Calculated properties

According to PET-OMAD-S (machine-learned potential), orthorhombic C2Nb2Zr (Immm) (remark: without LO-TO splitting) has a highest zone-center phonon of 644 cm⁻¹.